Computed values

crystal	space group	theory	static εr
tetragonal InScN2	P-4m2	PBEsol	12.3